When a substrate-free layer, 1.74 nm thick, parallel to the (111) plane of CoSi2 (cobalt disilicide) (Fm-3m) (17-layer slab, Si-terminated on both sides, outermost Si–Si interlayer spacing 1.53 Å before relaxation, transport along [10-1] at 300 K) is calculated with r2SCAN (remark: not checked against measurements), the ballistic-limit G/W is 15.7 G₀/nm, the Sharvin conductance per unit cross section G_Sh/A is 0.700 ×10¹⁵ S/m², the area-normalized ballistic conductance relative to bulk is 0.876 and the bulk-normalized conductivity (CRTA, same τ as bulk) is 0.760. We ran PBEsol on rescaled r2SCAN geometries on a substrate-free layer, 0.84 nm thick, parallel to the (10-10) plane of MoP (molybdenum monophosphide) (P-6m2) (asymmetric slab of 6 atomic layers, ordered H adlayer of 9.7 atoms/nm² on the P-terminated top surface, T = 300 K, transport along [1-210]) (remark: not checked against measurements) and found that its ballistic-limit G/W is 6.91 G₀/nm, its Sharvin conductance per unit cross section G_Sh/A is 0.641 ×10¹⁵ S/m², its area-normalized ballistic conductance relative to bulk is 1.02, its bulk-normalized conductivity (CRTA, same τ as bulk) is 0.605 and its ballistic conductance normalized to the clean-film value in the same crystallographic direction is 0.869. When a substrate-free layer, 1.78 nm thick, parallel to the (110) plane of Mo (molybdenum) (Im-3m) (8-layer slab at 300 K, current in the [1-1-1] direction) is calculated with PBEsol on rescaled r2SCAN geometries (remark: not checked against measurements), the ballistic-limit G/W is 31.6 G₀/nm, the Sharvin conductance per unit cross section G_Sh/A is 1.38 ×10¹⁵ S/m², the area-normalized ballistic conductance relative to bulk is 1.07 and the bulk-normalized conductivity (CRTA, same τ as bulk) is 0.901. We ran r2SCAN on a free-standing 1.07 nm thick (100) film of Cu (Fm-3m) (6 atomic layers, with 7.8 H atoms/nm² adsorbed in an ordered layer on the top face, 300 K, current along [011]) (remark: not checked against measurements) and found that its ballistic-limit G/W is 10.2 G₀/nm, its Sharvin conductance per unit cross section G_Sh/A is 0.734 ×10¹⁵ S/m², its area-normalized ballistic conductance relative to bulk is 0.625, its bulk-normalized conductivity (CRTA, same τ as bulk) is 0.452 and its ballistic conductance normalized to the clean-film value in the same crystallographic direction is 0.644.